C34H20F4O2 (space group P-1), at 1.5 GPa | rVV10 | lowest optical-branch frequency at the BZ center (negative for an imaginary mode) 62.20 cm⁻¹
Sr₂HfBiO₆ (space group P1̄) | SevenNet-0 (machine-learned potential) | lowest optical-branch frequency at the BZ center (negative for an imaginary mode) 34.56 cm⁻¹
TlCuTiS₃ (space group P2₁/m) | PET-OMAD-S (machine-learned potential) | lowest optical-branch frequency at the BZ center (negative for an imaginary mode) 30.51 cm⁻¹
C₇H₆N₄Te (space group P1̄) | r²SCAN+D4 | lowest optical-branch frequency at the BZ center (negative for an imaginary mode) 20.56 cm⁻¹ | mean electronic dielectric constant ε∞ 3.399 | long-wavelength index of refraction (isotropic average) 1.844
CaZrPb₂O₆ (space group F4̄3m) | SevenNet-l3i5 (machine-learned potential) | lowest optical-branch frequency at the BZ center (negative for an imaginary mode) -210.8 cm⁻¹
Sn₃P₂Se₆ (space group P3̄) | PET-MAD-S 1.6 (machine-learned potential) | lowest optical-branch frequency at the BZ center (negative for an imaginary mode) 44.08 cm⁻¹
ZrPd₈ (space group I4/mmm) | EAM (force field) | lowest optical-branch frequency at the BZ center (negative for an imaginary mode) 86.94 cm⁻¹
C₁₀H₈ClN₃ (space group P1̄) | SevenNet-l3i5+D3(BJ) (machine-learned potential) | lowest optical-branch frequency at the BZ center (negative for an imaginary mode) 29.14 cm⁻¹
Fe₃PtPd₂Ni₂ (space group Amm2) | EAM (force field) | lowest optical-branch frequency at the BZ center (negative for an imaginary mode) 73.35 cm⁻¹
tetragonal CHN, at a pressure of 0.5 GPa | rVV10 | lowest optical-branch frequency at the BZ center (negative for an imaginary mode) 234.2 cm⁻¹
NaTlMnH₆ (space group F4̄3m) | PBEsol (remark: not the ground state) | lowest optical-branch frequency at the BZ center (negative for an imaginary mode) -215.0 cm⁻¹
Zr2Rh4FeNi (space group Cmmm) | MACE-MPA-0 (machine-learned potential) | lowest optical-branch frequency at the BZ center (negative for an imaginary mode) 93.75 cm⁻¹